SevenNet-0 (machine-learned potential) gives Ti6C5S in C2/m a lowest q = 0 optical phonon frequency ν_opt (minus sign if imaginary) of 156.5 1/cm.

DFT-LDA gives Hg6SSe2Te3 in Pmm2 (on the lattice of Cd6SSe2Te3) a computed VBM–CBM gap of 0.0 eV.

r²SCAN predicts that Mg4ZnSe5 in R-3m has a median of the optical transition energies of 5.977 eV.

WC predicts that rhombohedral SrTiH4 in R-3m, #166 (at a pressure of 4 GPa) has a cell volume per atom of 10 Å³/atom.

SevenNet-l3i5 (machine-learned potential) predicts that tetragonal Ir3Rh5 in P4/mmm, #123 has an elastic constant C44 of 136.2 GPa, a νH of 0.345, an isotropic aggregate VP of 5.171 km/s, a polycrystalline shear wave velocity of 2.516 km/s and a ΘD (elastic) of 345.8 K.

GGA-PBEsol gives rhombohedral CrMoF6 in R-3, #148 a cell volume per atom of 13 Å³/atom.

HSE predicts that YNi2C2 in Fddd has a computed VBM–CBM gap of 0.0 eV.

DFT-LDA gives tetragonal Co2ZrSi2 in I4/mmm, #139 a cell volume per atom of 13 Å³/atom.

PET-OMAD-S (machine-learned potential) gives rhombohedral Cd3Mg2Te5 in R3m, #160 ((0001) biaxial strain, ε = +1.6%) a cell volume per atom of 35 Å³/atom.

r²SCAN predicts that orthorhombic Cu3Bi in Pmmn, #59 has a density of states within about 0.2 eV of the Fermi energy of 0.357 states/eV per atom.

r2SCAN+rVV10 gives rhombohedral Mn3Cr5Fe3Si5 in R3m, #160 ((0001) biaxial strain, ε = +1.5%) (remark: doubtful) a spin polarisation in the vicinity of the Fermi level of 22.40 % and a largest local spin magnetic moment μ_spin of 3.056 Bohr magnetons.

HSE06@PBE predicts that tetragonal Hf3ZrO8 in P-4m2, #115 ((001) biaxial strain, ε = -1%) has a computed VBM–CBM gap of 6.5 eV.